Within r2SCAN, tetragonal YSi2NbO8 (space group I-4m2, no. 119) is found to have a directional harmonic mean hole mass ⟨1/mh*⟩⁻¹ of 2.491 m₀, a VRH shear modulus G of 99.36 GPa, a modulus of elasticity (Hill average) of 258.0 GPa, a C11 of 399.0 GPa and a C12 of 58.54 GPa. trigonal ScNaS2 (space group P-3m1, no. 164) was studied in LDA, where its directional harmonic mean hole mass ⟨1/mh*⟩⁻¹ equals 0.462 m₀. rhombohedral AuCs3C4N4 (space group R3c, no. 161) was studied in r2SCAN (remark: doubtful), where its directional harmonic mean hole mass ⟨1/mh*⟩⁻¹ equals 4.808 m₀. Within rVV10, monoclinic Al2S2Se (space group C2/m, no. 12) is found to have a directional harmonic mean hole mass ⟨1/mh*⟩⁻¹ of 0.630 m₀, a VRH shear modulus G of 18.50 GPa, a modulus of elasticity (Hill average) of 46.48 GPa and a Poisson's ratio νH in the Hill approximation of 0.256. Pb2HgSe2Te (space group P-3m1) was studied in rSCAN (remark: doubtful: the gap is so narrow that the bands may be inverted), where its directional harmonic mean hole mass ⟨1/mh*⟩⁻¹ equals 0.558 m₀. Within r²SCAN+D3(BJ), monoclinic Y2H2TeSe3 (space group Pm, no. 6) (remark: doubtful) is found to have a directional harmonic mean hole mass ⟨1/mh*⟩⁻¹ of 0.454 m₀. monoclinic AcLaLi4Cs2As4 (space group C2/m, no. 12) was studied in PBEsol, where its directional harmonic mean hole mass ⟨1/mh*⟩⁻¹ equals 0.355 m₀, its VRH shear modulus G equals 21.29 GPa, its modulus of elasticity (Hill average) equals 51.86 GPa, its highest Γ-point phonon frequency of the simulation cell equals 382.2 cm⁻¹, its Poisson's ratio νH in the Hill approximation equals 0.218 and its isotropic aggregate VP equals 3.475 km s⁻¹. NaLi2AsBr6 (space group R-3) was studied in GAM, where its directional harmonic mean hole mass ⟨1/mh*⟩⁻¹ equals 2.563 m₀. tetragonal PtSeO4 (space group I-4, no. 82) was studied in r2SCAN, where its directional harmonic mean hole mass ⟨1/mh*⟩⁻¹ equals 2.829 m₀. Within mBJ, orthorhombic CdAg2GeS2Se2 (space group Fmm2, no. 42) (remark: doubtful) is found to have a directional harmonic mean hole mass ⟨1/mh*⟩⁻¹ of 0.930 m₀. monoclinic Ag2SiS3 (space group C2/c, no. 15) was studied in PBEsol, where its directional harmonic mean hole mass ⟨1/mh*⟩⁻¹ equals 1.433 m₀. rhombohedral In2Mg2O5 (space group R3m, no. 160) was studied in LDA, where its directional harmonic mean hole mass ⟨1/mh*⟩⁻¹ equals 2.287 m₀.